Computed values

1. N/Cu(110) at a coverage of 8.4 atoms/nm², recoil ejection of N from the surface, single trajectory, topmost N bonded to 4 Cu atoms of the slab and given 6.308 eV of kinetic energy along the outward normal, 0.72 nm² supercell, T = 0 K: r2SCAN molecular dynamics atomic-sphere magnetic moment of the N at t = 81.39 fs 1.91 μB